Cs2AuBr7 in I4/mmm by DFT-HSE06 → a 8.216 angstrom, length of lattice vector c 11.75 angstrom, ρ 4.281 g/cm^3, average nearest-neighbour interatomic distance 2.807 angstrom, closest atom–atom distance 2.444 angstrom
Ni5Sn in R32 by DFT-r2SCAN → a 4.426 angstrom, length of lattice vector c 12.66 angstrom
MnRh2TeO8 in P2/m by DFT-r2SCAN → a 4.477 angstrom, unit-cell edge length b 6.130 angstrom, length of lattice vector c 4.585 angstrom
ZrRhGa in P-62m, Sc substitutional on Zr, 11.1% Sc doping by DFT-r2SCAN (remark: doubtful: the cells may differ in a second way, such as a distortion that only some of them made, so their differences needn't come from the stated change) → a 7.201 angstrom, length of lattice vector c 3.377 angstrom, average bond length at the dopant site (13 nearest neighbors) 2.976 angstrom, relative change in mean atomic volume -0.086 %
Ag2CuSn in Pm, Au substituting for Cu (next to 6 Ag, 2 Cu and 4 Sn), 12.5% Au by DFT-r2SCAN → a 5.834 angstrom, unit-cell edge length b 4.669 angstrom, length of lattice vector c 10.30 angstrom, average bond length at the dopant site (12 nearest neighbors) 2.924 angstrom, relative change in mean atomic volume 1.130 %
La2AgGa10 in C2/m, In substitutional on Ga (site 1 of 4), 1-in-40 replacement by DFT-r2SCAN → a 6.405 angstrom, unit-cell edge length b 6.385 angstrom, length of lattice vector c 13.22 angstrom, average bond length at the dopant site (4 nearest neighbors) 2.725 angstrom, relative change in mean atomic volume 0.822 %
Ni3In7 in Im-3m, Pb substitutional on In (4-fold site), 1-in-28 replacement by DFT-r2SCAN → a 9.196 angstrom, average bond length at the dopant site (4 nearest neighbors) 2.677 angstrom, relative change in mean atomic volume 0.461 %
Ba2AlBiO6 in Fm-3m, Ir substitutional on Bi, 1-in-4 replacement by DFT-r2SCAN → a 8.103 angstrom, average bond length at the dopant site (6 nearest neighbors) 1.989 angstrom, relative change in mean atomic volume -1.048 %
SbP5 in Cm by r2SCAN+D3(BJ) → a 12.99 angstrom, unit-cell edge length b 3.505 angstrom, length of lattice vector c 5.612 angstrom
Mo2VSnS8 in P3m1, Bi substituting for Mo (site 1 of 2), 1 in 6 by r2SCAN+rVV10 → a 3.359 angstrom, length of lattice vector c 24.37 angstrom, average bond length at the dopant site (6 nearest neighbors) 2.734 angstrom, relative change in mean atomic volume 3.913 %
In6Ga2As5Sb3 in Cm by DFT-r2SCAN → a 28.62 angstrom, unit-cell edge length b 4.367 angstrom, length of lattice vector c 7.557 angstrom
Cr2HfZrN4 in R3m, Ni substitutional on Cr (site 1 of 2), 1-in-8 replacement by DFT-PBEsol → a 3.108 angstrom, length of lattice vector c 28.93 angstrom, average bond length at the dopant site (6 nearest neighbors) 2.148 angstrom, relative change in mean atomic volume 0.418 %